r2SCAN run on Si2N2O in Cmc21, Mn on Si's site, net spin 3 μB at charge 0 and 4 μB at charge -1 (remark: such energies were too low in their lab check) finished: Eem^vert (e⁻ capture, initial q = 0) = 2.74 eV, vertical photoionization energy for electron emission from charge state -1 = 4.52 eV, Eem^vert (h⁺ capture, initial q = -1) = 1.10 eV, Franck-Condon photoionization energy for hole release from charge 0 = 2.89 eV
r²SCAN+rVV10 run on parallel bilayer of MgBr2 on GaSe with its upper layer shifted 7/12 of the cell's long diagonal from AbbA AbC stacking, sites lettered bottom to top, anions in capitals, strained to a common lattice, AbbA BcA at 1/3 (remark: not checked against measurements) finished: total energy with respect to AbbA BcA stacking = 7.64 meV per unit cell, spacing of the atomic planes bounding the van der Waals gap = 3.392 Å, dipole potential step (upper vacuum relative to lower vacuum) = 98.5 mV
r²SCAN with HSE06 band edges run on Si2CN4 in Aea2, substitutional Y impurity at the C site (remark: such peaks were too low in GaN; this method missed its lab check on levels) finished: peak photon energy emitted if electron capture by the 0 charge state is radiative = 1.69 eV
rev-vdW-DF2 run on a single Ge adatom on bare wurtzite ZnO(10-10) (remark: not checked against measurements; the adatom is metastable, as it's lower once it enters or rearranges the surface) finished: energy of adsorption from the free atom (negative for stable adsorption) = -2.873 eV
detailed balance with unit sticking on r²SCAN+rVV10//rev-vdW-DF2 run on AlH2(C5H7O2) on the Al-terminated NiAl(100) surface, acac: acetylacetonate (remark: the same calculation in rev-vdW-DF2 missed its lab check on binding energies; a bond is so stretched that an adsorbate may be little more than its pieces) finished: log₁₀ of the desorption rate coefficient in s⁻¹ at 200 °C = -22.7, log₁₀ of the desorption rate coefficient in s⁻¹ at 300 °C = -15.3, log₁₀ of the desorption rate coefficient in s⁻¹ at 400 °C = -10.1
HSE06 run on wurtzite AlN in P63mc, Ca on Al's site next to Zr on Al's site, charge +1, spin 1/2, about C1 symmetry, nucleus: Zr with 4 N at 1.99 to 2.07 Å, part of the defect, 4.73 Å from the atom with the most spin (remark: the isotropic part is numerically unsure by about 3 MHz; the isotropic part lacks core polarization) finished: isotropic component of the ⁹¹Zr hyperfine tensor = 0.06 MHz
ωB97M-V/C-PCM//B3LYP-D4 run on the aqueous cleavage of the Si-N bond of SiF3-N(SiH3)2 (a cluster model of silicon nitride) by F⁻, 2 further explicit waters, etchant at 1 mol/L, associative path (remark: this method missed its lab check) finished: Gibbs free energy of the product complex relative to the separated reactants at 25 °C = -74.5 kJ/mol
r²SCAN ΔSCF on r²SCAN+rVV10 geometries run on aminated monoclinic HfO2(001), with 3.8 bridging NH2 and 3.8 bridging OH per nm², O atom (bonded to O, and to N of the surface) of intact adsorbed O3, coverage 0.95 per nm² (remark: not checked against measurements; the surface is metastable, as it has a lower form; at best metastable, as a reacted form is lower; a bond of the surface opens; less sure, as electrons probably drifted into a level that the hole pulls down) finished: BE(O 1s) − BE(O 1s, O bonded to O in O3 gas) = -3.25 eV, final-state contribution ΔE_final to the O 1s BE shift from O bonded to a neighboring O in gaseous O3 = -2.30 eV
HSE06 run on diamond-cubic Ge in Fd-3m, Bi on Ge's site next to S on Ge's site, net spin 0 μB at charge +1 and 1 μB at charge 0 (remark: it has rearranged away from the named sites; one charge is never the lowest (negative U)) finished: configuration coordinate displacement ΔQ for the +1/0 transition = 4.04 amu^½ Å, maximum ionic displacement between the +1 and 0 charge states = 0.25 Å
RPBE//r²SCAN+rVV10 run on α-cristobalite SiO2(101) surface with 4.9 single silanol groups/nm², reaction O-Ga(NMe2)2* + H2O → O-Ga(NMe2)(OH)* + HNMe2 (co-reactant's ligand exchange; following O-H* + Ga(NMe2)3 → O-Ga(NMe2)2* + HNMe2; the grafted Ga is bonded to one O and one OH of the surface), 1.63 nm² supercell (remark: not checked against measurements) finished: reactant adsorption energy (negative if bound) = -0.41 eV, reaction energy with reactants and products at infinite separation = -0.50 eV, reaction energy from separated reactants to separated products at the most favorable site found = -0.53 eV, energy of the adsorbed products relative to the separated reactants, prior to desorption = -1.12 eV, energy change on desorption of the product molecule (adsorbed → gas) = 0.62 eV
transition-state theory on RPBE with r²SCAN+rVV10's prefactor run on a single Cr adatom on Al(100) (remark: the same calculation in r2SCAN+rVV10 missed its lab check on barriers) finished: site-to-site jump frequency per path along the easiest direction at 25 °C = 30 s⁻¹, site-to-site jump frequency per path along the easiest direction at 100 °C = 5300 s⁻¹, site-to-site jump frequency per path along the easiest direction at 250 °C = 1.9e+06 s⁻¹, site-to-site jump frequency per path along the easiest direction at 400 °C = 5e+07 s⁻¹
r²SCAN+rVV10 run on bare β-Ga2O3(010), gain peak (mostly the antisymmetric deformation of CH3 bonded to N) in the infrared difference spectrum (after less before, reacting groups only, field normal to the surface, 20 cm-1 line width) of the step SiMe3(NMe2) → SiMe3* + NMe2*, 1.4 nm² cell (remark: such values missed their lab check in r2SCAN+rVV10; the product may have lower forms) finished: harmonic frequency = 1504 cm^-1
PBEsol run on Nb substituting for Rh at the Σ3 (111)[1-10] symmetric tilt grain boundary in RhAl with the CsCl structure, 1 solute atom per 0.61 nm² (remark: not checked against measurements; the fracture surfaces are metastable) finished: effect of solute on work of separation, per solute atom, Rice-Wang (positive = cohesion-enhancing, negative = embrittling), ground-state solute site on either fracture surface = -0.20 eV
optB88-vdW on rev-vdW-DF2 geometries run on clean RuAl(110) surface, ordered monolayer of the alcohol C18H38O (R-OH → RO* + ½ H2, R = octadecyl), 5.32 molecules/nm², 2 per cell (remark: this kind of calculation missed its lab check; r2SCAN+rVV10's magnetism here may be an artefact; such changes were mostly too negative; noisy by about 0.05 eV) finished: work function change upon coating = -2.18 eV
r²SCAN with HSE06 band edges run on MgZn7Se8 in F-43m, O interstitial, alloy with ordered site occupancies (remark: a lower state may be missing; the host's gap may be too narrow) finished: (0/2-) thermodynamic transition level above the valence band edge = 1.62 eV, (0/2-) thermodynamic transition level below the conduction band edge = 0.88 eV
r²SCAN ΔSCF on r²SCAN+rVV10 geometries run on W(110)-(2×1) with 0.5 ML of O in threefold hollow sites, surface W atom (bonded to O and 10 W, and to Cl of the adsorbate; 1.1 Å below the adsorbate-free surface's top heavy atom; one of 2 alike) beside the adsorbed product of the step MoO2Cl2 → MoO2Cl* + Cl*, adsorbate coverage of 0.88 per nm² (remark: its lab check passed, but had no case like this; the product may have lower forms) finished: W 4f7/2 binding energy (referenced to the Fermi level, calibrated to one measured line) = 31.59 eV, tungsten 4f7/2 core-electron binding energy shift (ΔCEBE) from the same level in the substrate = 0.20 eV, W 4f7/2 initial-state shift vs. the substrate line = 0.38 eV, final-state (screening) contribution to the W 4f7/2 binding energy shift from the substrate line = -0.18 eV
r2SCAN run on amorphous indium zinc oxide with an atomic In:Zn ratio of 2:1, In atom (bonded to 6 O; 3.80 Å from the defect) at interstitial H (charge -1; as H on metal; nearest metals In at 1.8 Å, In at 1.9 Å, Zn at 2.6 Å, In at 3.2 Å and Zn at 3.5 Å) (remark: such values missed their lab check, which had only other elements; a learned potential made the glass; usually not the lowest form at this charge) finished: ¹¹⁵In NMR quadrupolar coupling parameter C_Q = 166 MHz, quadrupolar asymmetry = 0.84
r2SCAN run on C_O defect near the interface between amorphous HfO2 and the amorphous InGaZnO4 beneath it, a-InGaZnO4 side of interface 2, d = 1.0 Å (remark: one site in one model; shallow levels aren't counted; includes a wider rearrangement of the stack) finished: stable charge q between the valence and conduction band edges of a-InGaZnO4 = 6 e
LAK with a full core hole on r²SCAN geometries run on amorphous InGaZnO4 of low density (5.53 g/cm³), mean spectrum of 8 random O atoms, defect-free, quenched sample 5, 1 eV broadening, energy scale calibrated to ZnO's measured peak (remark: such values missed their lab check; a learned potential made the glass) finished: O K-edge XANES onset energy at σ = 0.25 Mb = 531.98 eV, centroid energy of the O K-edge absorption spectrum between 528 and 548 eV = 538.56 eV, E_peak of the O K-edge absorption (single peak) = 534.2 eV
r²SCAN+rVV10//rev-vdW-DF2 run on Al(N(CH3)2)3 adsorbed on Al-terminated D023-ZrAl3(110) (remark: the same calculation in rev-vdW-DF2 missed its lab check on binding energies) finished: free energy of adsorption with harmonic vibrational contributions at 200 °C and 10 Pa = -1.51 eV, free energy of adsorption with harmonic vibrational contributions at 300 °C and 10 Pa = -1.19 eV, free energy of adsorption with harmonic vibrational contributions at 400 °C and 10 Pa = -0.88 eV
rev-vdW-DF2 run on solid Cd(C6H16N2)(hfac)2 (C6H16N2 has SMILES CCN(CC)CCN), molecular crystal, space group Pbca, 8 formula units per primitive cell, an ordered model of a disordered crystal finished: average Cd–O bond length = 2.330 Å, average Cd–N bond length = 2.356 Å, closest intermolecular O···H contact = 2.11 Å, closest intermolecular F···H contact = 2.20 Å, closest intermolecular F···C contact = 3.00 Å, closest intermolecular Cd···N contact = 4.24 Å
r2SCAN run on yttrium-doped HfO2 in the polar Pca2_1 phase, Y on 12.5% of cation sites with compensating V_O on 3.12% of O sites, (001) layer strained biaxially by -2%, random alloy modelled by a single Hf28Y4O62 SQS, no domain walls, long axis as 1 and polarization direction as 3, fluorite taken as the nonpolar reference (remark: not checked against measurements) finished: elastic stiffness constant C11 = 392 GPa, elastic stiffness constant C22 = 401 GPa, elastic stiffness constant C33 = 424 GPa, elastic stiffness constant C23 = 152 GPa, elastic stiffness constant C13 = 132 GPa, elastic stiffness constant C12 = 188 GPa
r²SCAN with a full core hole run on amorphous indium gallium oxide with an atomic In:Ga ratio of 1:2, O atom (neighbours Ga at 1.84 Å (which has 4 O), Ga at 1.90 Å (4 O), Ga at 1.93 Å (4 O); 3.87 Å from the defect) at an O vacancy (charge +2; the missing O was bonded to 2 In and 1 Ga; nearest metals Ga at 2.2 Å, In at 2.5 Å, Ga at 2.5 Å, In at 2.9 Å and In at 3.5 Å), spectrum broadened by 1 eV, photon energies calibrated using the experimental ZnO peak (remark: such values missed their lab check; a learned potential made the glass) finished: O K-edge XANES onset energy at σ = 0.25 Mb = 533.04 eV, centroid energy of the O K-edge absorption spectrum between 528 and 548 eV = 538.80 eV, E_peak (O K-edge XAS, peak 1 of 2) = 534.7 eV, photon energy of O K-edge absorption peak 2 of 2 = 537.6 eV
r²SCAN with HSE06 band edges run on zinc-blende CdS in F-43m, Pd on Cd's site, with the pure elements as reservoirs (remark: not checked against measurements) finished: E_form (EF at midgap) = 2.50 eV, equilibrium charge state for a mid-gap Fermi level = 0.00 e